First-principles data

BEEF-vdW on rev-vdW-DF2 geometries predicts that an ordered monolayer of the alcohol C8H18O (R-OH → RO* + H*, R = octyl, H* on a surface anion) on unpassivated (110) face of rutile-structured TiO2 (molecular coverage 3.49 nm⁻², 2 per periodic cell) (remark: this kind of calculation missed its lab check; sensitive to the slab's thickness; such changes were mostly too negative; protons moved, so the layer isn't quite the equation's product) has a coating-induced vacuum level shift without band bending of -1.60 eV.
optB88-vdW on rev-vdW-DF2 geometries gives an ordered monolayer of the carboxylic acid C11H5F17O2 (R-COOH → RCOO* + ½ H2, R = 1H,1H,2H,2H-perfluorodecyl) on uncoated ZrN(100) substrate (molecular coverage 3.18 nm⁻², 2 per periodic cell) (remark: this kind of calculation missed its lab check; such changes were mostly too negative; noisy by about 0.05 eV) a work function shift ΔΦ on coating of 1.19 eV.
BEEF-vdW on rev-vdW-DF2 geometries predicts that an ordered monolayer of the alcohol C8H18O (R-OH → RO* + H*, R = octyl, H* on a surface anion) on adsorbate-free monoclinic ZrO2(-111) surface (molecular coverage 4.51 nm⁻², 2 per periodic cell) (remark: this kind of calculation missed its lab check; such changes were mostly too negative; protons moved, so the layer isn't quite the equation's product) has a coating-induced vacuum level shift without band bending of -1.45 eV.
optB88-vdW on rev-vdW-DF2 geometries predicts that an ordered monolayer of the thiol C11H22S (R-SH → RS* + H*, R = undec-10-enyl, H* on a surface anion) on unpassivated (110) face of rutile-structured SnO2 (molecular coverage 2.33 nm⁻², 1 per periodic cell) (remark: this kind of calculation missed its lab check; sensitive to the slab's thickness; such changes were mostly too negative) has a coating-induced vacuum level shift without band bending of -0.91 eV.
rev-vdW-DF2 predicts that an ordered monolayer of the thiol C10H5F17S (R-SH → RS* + ½ H2, R = 1H,1H,2H,2H-perfluorodecyl) on bare CoSi2(111), ending in a Si-Co-Si trilayer (molecular coverage 3.28 nm⁻², 2 per periodic cell) (remark: this kind of calculation missed its lab check; such changes were mostly too negative) has a work function shift ΔΦ on coating of -0.08 eV.
rev-vdW-DF2 gives an ordered monolayer of the phosphonic acid C8H19O3P (R-PO(OH)2 → RPO3H* + ½ H2, R = octyl) on bare (110)-oriented niobium surface (molecular coverage 4.34 nm⁻², 1 per periodic cell) (remark: this kind of calculation missed its lab check; such changes were mostly too negative) a work function shift ΔΦ on coating of -2.32 eV.
r²SCAN+rVV10 on rev-vdW-DF2 geometries predicts that an ordered monolayer of the phosphonic acid C12H24F3O3P (R-PO(OH)2 → RPO3H* + ½ H2, R = 12,12,12-trifluorododecyl) on bare (110)-oriented tantalum surface (molecular coverage 3.26 nm⁻², 1 per periodic cell) (remark: this kind of calculation missed its lab check; such changes were mostly too negative) has a work function shift ΔΦ on coating of -2.03 eV.
optB88-vdW on rev-vdW-DF2 geometries gives an ordered monolayer of the sulfonic acid C18H38O3S (R-SO3H → RSO3* + ½ H2, R = octadecyl) on bare (111)-oriented platinum surface (molecular coverage 4.28 nm⁻², 2 per periodic cell) (remark: this kind of calculation missed its lab check; such changes were mostly too negative; noisy by about 0.05 eV; includes a rearrangement of the surface) a work function shift ΔΦ on coating of -1.41 eV.
optB88-vdW on rev-vdW-DF2 geometries predicts that an ordered monolayer of the carboxylic acid C12H25NO2 (R-COOH → RCOO* + ½ H2, R = 11-aminoundecyl) on uncoated RuAl(110) substrate (molecular coverage 5.32 nm⁻², 2 per periodic cell) (remark: this kind of calculation missed its lab check; r2SCAN+rVV10's magnetism here may be an artefact; such changes were mostly too negative; noisy by about 0.05 eV) has a work function shift ΔΦ on coating of -1.87 eV.
rev-vdW-DF2 gives an ordered monolayer of the alcohol C12H26O (R-OH → RO* + H*, R = dodecyl, H* on a surface anion) on bare tetragonal SrTiO3(001), SrO-ended (molecular coverage 4.95 nm⁻², 3 per periodic cell) (remark: this kind of calculation missed its lab check; such changes were mostly too negative) a coating-induced vacuum level shift without band bending of 1.74 eV.
r²SCAN+rVV10 on rev-vdW-DF2 geometries predicts that an ordered monolayer of the phosphonic acid C8H19O3P (R-PO(OH)2 → RPO3* + H2, R = octyl) on bare Ir(111) (4.49 molecules per nm², 2 per cell) (remark: this kind of calculation missed its lab check; such changes were mostly too negative) has a work function shift ΔΦ on coating of -1.73 eV.
BEEF-vdW on rev-vdW-DF2 geometries gives an ordered monolayer of the amine C18H39N (R-NH2 → RNH2*, R = octadecyl) on uncoated RuO2(110) substrate (molecular coverage 5.1 nm⁻², 2 per periodic cell) (remark: this kind of calculation missed its lab check; r2SCAN+rVV10's magnetism here may be an artefact; such changes were mostly too negative; without spin, though the layer may be magnetic) a work function shift ΔΦ on coating of -2.24 eV.